First-principles data

unsupported monolayer h-BN, recoil ejection of B from the surface, outward normal impulse on an outermost boron atom bound to the surface via 3 nitrogen neighbors, 4.06 nm² simulation cell at 0 K
functional: r2SCAN molecular dynamics
remark: not checked against measurements
outward kinetic energy left to the B once it has escaped (estimated after a recoil of 20.28 eV): 1.37 eV
outward kinetic energy left to the B once it has escaped (estimated after a recoil of 21.44 eV): 2.91 eV
outward kinetic energy left to the B once it has escaped (estimated after a recoil of 23.96 eV): 5.89 eV